defect chalcopyrite ZnGa$_2$S$_4$; DFT (PBE); structural energy difference relative to the P$\bar{4}$2m form -7.94 meV per atom